Simulation summary

Task: estimate the r²SCAN+rVV10 result for restructured a-SiO₂ with F after substituting 2 F for each of 0.7 O atoms per nm² (surface area of 1.45 nm² per cell) (remark: one patch of a glass that a learned potential made).
Answer: valence band maximum of the slab's upper half relative to vacuum -9.23 eV and conduction band edge of the slab's upper half on the absolute (vacuum) scale -2.43 eV

Task: estimate the PBEsol (partly with r²SCAN force constants) + T-matrix and Boltzmann transport result for a P_Ga center in gallium arsenide (GaAs) (defect charge +1, spin moment 1 μ_B, 1×10²⁰ defects per cm³, phonon-electron scattering not included) (remark: the same calculation in r2SCAN missed its lab check on dopants that give free carriers; leaves out scattering by the defect's spin or reorientation; from a small supercell, whose images affect the defect strongly).
Answer: mode-averaged phonon scattering rate at 0.5 THz due solely to defect-induced mass disorder 0.0041 ns⁻¹, mode-averaged phonon scattering rate at 1 THz due solely to defect-induced mass disorder 0.078 ns⁻¹, mode-averaged phonon scattering rate at 1.5 THz due solely to defect-induced mass disorder 0.61 ns⁻¹, mode-averaged phonon scattering rate at 2 THz due solely to defect-induced mass disorder 3.9 ns⁻¹, mode-averaged phonon scattering rate at 3 THz due solely to defect-induced mass disorder 22 ns⁻¹ and mode-averaged phonon scattering rate at 4 THz due solely to defect-induced mass disorder 3.2 ns⁻¹

Q: What does r²SCAN-D4//ωB97X-D3(BJ) give for the gas-phase dissociation YCl2(OiPr) → YCl2 + OiPr (remark: not checked against measurements)?
A: The D_0 is 4.94 eV.

Task: estimate the r²SCAN+rVV10 on rescaled rev-vdW-DF2 geometries result for Cl occupying a single Si vacancy 1.4 Å below the MnP-type RhSi(011) surface with Si termination (b < a < c setting) (remark: the same calculation in rev-vdW-DF2 missed its lab check on pure metals; metastable, as the impurity lies over 1 eV lower away from the site).
Answer: substitution energy ΔE_sub (Cl source: HCl gas minus 0.5 H₂, Si sink: solid Si) 3.25 eV and segregation energy E_seg with respect to the same type of site at a depth of 4.2 Å (negative if this site is favoured) -0.31 eV

Q: What does LAK on r²SCAN geometries give for a Zn atom (bonded to 4 O; 3.47 Å from the defect) at interstitial H (charge -1; as H on metal; nearest metals Ga at 1.6 Å, Ga at 2.5 Å, Zn at 2.8 Å, Zn at 2.9 Å and Zn at 3.4 Å) in amorphous In-Ga-Zn-O (In:Ga:Zn = 1:3:2) (remark: such values missed their lab check; a learned potential made the glass; usually not the lowest form at this charge; includes a lasting rearrangement of the glass)?
A: The C_Q (e²qQ/h) of ⁶⁷Zn is -19.1 MHz.

Q: What does PBEsol give for the Σ11(441)/(-2-25)[1-10] asymmetric tilt GB in fcc Ir (remark: the same calculation in r2SCAN missed its lab check)?
A: The σ_GB (grain boundary energy) is 1.563 J/m^2.

Q: What does scalar-relativistic LDA give for a free pair of neutral molybdenum and lead atoms (lowest state found, E(AB) − E(A) − E(B)) (remark: not checked against measurements)?
A: The interaction energy at a separation of 0.4 Å is 7827.9 eV, the interaction energy at a separation of 0.45 Å is 5467.8 eV, the interaction energy at a separation of 0.5 Å is 3920.6 eV, the interaction energy at a separation of 0.6 Å is 2165.5 eV, the interaction energy at a separation of 0.7 Å is 1262.1 eV and the interaction energy at a separation of 0.8 Å is 749.1 eV.

Q: What does ωB97X-D3(BJ) give for gaseous SnCl3(NC4H8)⁺ (doublet, cation of: trichloro(pyrrolidino)tin) (remark: the ion is at best metastable)?
A: The zero-point vibrational energy is 3.329 eV.

Q: What does PBE0-D3(BJ)//ωB97X-D3(BJ) give for the gas-phase dissociative ionization e⁻ + YH2(NH2) → YH2 + NH2⁺ + 2 e⁻ (remark: not checked against measurements)?
A: The thermodynamic threshold (T = 0 K) is 15.33 eV.

Q: What does optB88-vdW//rev-vdW-DF2 give for Ni(CH₂CHCH)/Ni(111) (remark: the same calculation in rev-vdW-DF2 missed its lab check)?
A: The reaction energy of formation from solid nickel, gaseous CH₄ and gaseous H₂ is 3.61 eV.

Task: estimate the B2GP-PLYP-D3(BJ)//ωB97X-D3(BJ) result for the gas-phase ion-pair formation e⁻ + HfMeCl3 → HfCl3⁺ + CH3⁻ + e⁻ (remark: not checked against measurements).
Answer: thermodynamic threshold (T = 0 K) 11.16 eV

Q: What does transition-state theory on rev-vdW-DF2//r²SCAN+rVV10 give for bis(tert-butylimido)bis(dimethylamido)molybdenum adsorbed on a full inhibitor layer of butanal (bound by butanal → C4H7O* + ½ H2; 4.0 per nm²), less one molecule per cell, on clean W(110) (A = 1.48 nm² per cell) (remark: not checked against measurements; with estimated vibrations)?
A: The activation energy of non-dissociative desorption at 250 °C (Arrhenius) is 0.77 eV, the log10 of the rate constant for non-dissociative desorption in s⁻¹ at 150 °C is 10.6 and the log10 of the rate constant for non-dissociative desorption in s⁻¹ at 250 °C is 12.3.